Formula; Space group; Method; Remark; Result; experiment
cubic KMgF3(100)/cubic KZnF3(100); -; r2SCAN+rVV10 with HSE06 band edges; -; "valence band discontinuity ΔEv (positive if higher in KMgF3) -1.26 eV; conduction band discontinuity ΔEc (positive if higher in KMgF3) 2.16 eV"; -
orthorhombic SrSi6N8(100) covered by SnSe(010) (Cmcm); -; r2SCAN+rVV10; -; "work of separation 0.791 J m-2; shortest nearest-neighbour distance across the interface 2.12 Å; interface dipole Δ -0.267 eV"; -
orthorhombic Cs2S(101) covered by tetragonal CoF2(101); -; r2SCAN+rVV10; -; "work of separation 0.239 J m-2; shortest nearest-neighbour distance across the interface 3.01 Å; interface dipole Δ 2.00 eV"; -
rhombohedral KDyS2(0001) covered by hexagonal BaAgSb(0001), coincidence cell 2; -; r2SCAN+rVV10; -; "work of separation 1.20 J m-2; shortest nearest-neighbour distance across the interface 3.00 Å; interface dipole Δ 2.15 eV"; -
tetragonal CuInSe2(101) covered by rhombohedral ZnPtF6(01-12); -; r2SCAN+rVV10; -; "work of separation 0.395 J m-2; shortest nearest-neighbour distance across the interface 2.25 Å; interface dipole Δ 1.57 eV"; -
cubic BeTe(111)B/rhombohedral Al2O3(0001); -; r2SCAN+rVV10 with HSE06 band edges; -; "valence band discontinuity ΔEv (positive if higher in BeTe) 2.69 eV; conduction band discontinuity ΔEc (positive if higher in BeTe) -3.13 eV"; -
BeGeAs2; I-42d; derived from HSE06 and from an estimate of the branch point (r2SCAN+rVV10); -; shifted CNL position E_CNL − EV 0.198 eV; -
Fm-3m Al(100) on P43212 Cu2S(101); -; r2SCAN+rVV10 with HSE06 band edges; this method failed a lab check: a barrier's change between two metals on one substrate; "Schottky barrier to the conduction band 0.746 eV; Schottky barrier to the valence band 0.571 eV"; -
Ag(001) on a KCl(001) substrate; -; r2SCAN+rVV10 with HSE06 band edges; -; Schottky barrier to the conduction band 2.59 eV; -
orthorhombic BaMgF4(010) covered by tetragonal ZnAl2Te4(100); -; r2SCAN+rVV10; -; "work of separation 0.140 J m-2; shortest nearest-neighbour distance across the interface 3.23 Å; interface dipole Δ -0.0847 eV"; -
hexagonal CdS(11-20) covered by cubic RhSi(110); -; r2SCAN+rVV10; this method failed a lab check: work of separation; work of separation 0.988 J m-2; -
Fm-3m Ir(111) on R-3m BaTiF6(11-20); -; r2SCAN+rVV10; this method failed a lab check: work of separation; work of separation 0.486 J m-2; -
rhombohedral KPrS2(0001)/tetragonal TbVO4(100); -; r2SCAN+rVV10 with HSE06 band edges; 4f levels left out; "valence band discontinuity ΔEv (positive if higher in KPrS2) 3.74 eV; conduction band discontinuity ΔEc (positive if higher in KPrS2) 2.36 eV"; -
orthorhombic MgGeN2(100) covered by rhombohedral NaTmS2(0001); -; r2SCAN+rVV10; -; "work of separation 0.580 J m-2; shortest nearest-neighbour distance across the interface 2.43 Å; interface dipole Δ -1.49 eV"; -
hexagonal Ta2AlC(0001) covered by orthorhombic NiB(111); -; r2SCAN+rVV10; -; "work of separation 5.25 J m-2; shortest nearest-neighbour distance across the interface 2.25 Å; contact potential difference Φ(NiB) − Φ(Ta2AlC) 0.177 eV"; -
P6/mmm SrPd5(0001) on P42/m La2Pd2O5(110); -; r2SCAN+rVV10 with HSE06 band edges; this method failed a lab check: a barrier's change between two metals on one substrate; "Schottky barrier to the conduction band 1.21 eV; Schottky barrier to the valence band 1.65 eV"; -
tetragonal PaAs2(001) covered by hexagonal LiPd(10-10); -; r2SCAN+rVV10; -; "work of separation 2.52 J m-2; shortest nearest-neighbour distance across the interface 2.48 Å; contact potential difference Φ(LiPd) − Φ(PaAs2) -0.206 eV"; -
GaAs/AlP0.625Sb0.375 on GaAs(110); -; HSE06+SOC; -; "conduction band discontinuity ΔEc (positive if higher in AlP0.625Sb0.375) -0.148 eV; valence band discontinuity ΔEv (positive if higher in GaAs) 0.0983 eV; calculated energy gap of GaAs 1.30 eV; calculated energy gap of AlP0.625Sb0.375 1.25 eV"; -
PtTeS on HfSe2; -; r2SCAN+rVV10; -; "adhesion energy 14.7 meV/Å²; d_int 3.30 Å; interface dipole Δ 0.132 eV"; -
D019 trititanium aluminide; -; DFT (r2SCAN); -; "frequency shift per unit pressure of the highest Gamma-point phonon 4.43 cm⁻¹ per GPa; mode Grüneisen parameter of the highest-frequency zone-center phonon 1.68; pressure derivative of the highest Raman-active phonon frequency 4.43 cm⁻¹ per GPa; minimum Grüneisen parameter of zone-center modes above 50 cm⁻¹ 0.60; B (hydrostatic compression) 121 GPa; maximum zone-center phonon frequency without the nonanalytic correction 320 cm^-1"; -
orthorhombic W2C(010)/tetragonal Ag4SiO4(110) Schottky contact; -; r2SCAN+rVV10 with HSE06 band edges; this method failed a lab check: a barrier's change between two metals on one substrate; "Schottky barrier to the conduction band 0.511 eV; Schottky barrier to the valence band 1.29 eV"; -
MnTe2 in bilayer form; -; r2SCAN+rVV10; this method failed a lab check: work of separation; work of separation 0.374 J m-2; -
cubic CaTe(100)/cubic KCl(100); -; r2SCAN+rVV10 with HSE06 band edges; -; "valence band discontinuity ΔEv (positive if higher in CaTe) 4.37 eV; conduction band discontinuity ΔEc (positive if higher in CaTe) -0.203 eV"; -
tetragonal FePt(101) covered by hexagonal Ti2InN(0001); -; r2SCAN+rVV10; -; "work of separation 4.89 J m-2; shortest nearest-neighbour distance across the interface 2.46 Å; contact potential difference Φ(Ti2InN) − Φ(FePt) 0.101 eV"; -
tetragonal Sr3SiO5(110)/HfO2(210) (Pca21); -; r2SCAN+rVV10 with HSE06 band edges; -; "valence band discontinuity ΔEv (positive if higher in Sr3SiO5) 0.426 eV; conduction band discontinuity ΔEc (positive if higher in Sr3SiO5) -0.00306 eV"; -
tetragonal Cu2CdGeSe4(001) covered by tetragonal ZnAl2Se4(001); -; r2SCAN+rVV10; -; "work of separation 1.08 J m-2; shortest nearest-neighbour distance across the interface 2.35 Å; interface dipole Δ 1.50 eV"; -
GaN/Al0.0625Ga0.9375N on GaN(10−10); -; HSE06+SOC; this method failed a lab check: barrier for holes; valence band discontinuity ΔEv (positive if higher in GaN) 0.0376 eV; -
film of Pd on AlAs(001); -; r2SCAN with HSE06 band edges; "this method failed a lab check: a barrier's change between two contacts on one III–V crystal; this method failed a lab check: a barrier's change between two nitrides or other such compounds on Si or Ge"; "Schottky barrier to the conduction band 0.972 eV; Schottky barrier to the valence band 1.02 eV"; Pd on AlAs: Schottky barrier for electrons = 1 eV (300 K, n-type, highest reported value)
hexagonal YSF(10-10)/cubic Ge(110); -; r2SCAN+rVV10 with HSE06 band edges; -; "valence band discontinuity ΔEv (positive if higher in YSF) -2.43 eV; conduction band discontinuity ΔEc (positive if higher in YSF) 0.436 eV"; -
β-Ga0.5Al1.5O3/β-Ga2O3 interface on β-AlGaO3(010); -; a dielectric-dependent hybrid+SOC; this method failed a lab check: barrier for holes; valence band discontinuity ΔEv (positive if higher in β-Ga0.5Al1.5O3) -0.145 eV; -
cubic KMgF3(100)/cubic InAs(100); -; r2SCAN+rVV10 with HSE06 band edges; -; "valence band discontinuity ΔEv (positive if higher in KMgF3) -5.61 eV; conduction band discontinuity ΔEc (positive if higher in KMgF3) 3.89 eV"; -
cubic Nb(100)/tetragonal ThSiO4(110) Schottky contact, coincidence cell 3; -; r2SCAN+rVV10 with HSE06 band edges; this method failed a lab check: a barrier's change between two metals on one substrate; "Schottky barrier to the conduction band 1.54 eV; Schottky barrier to the valence band 5.27 eV"; -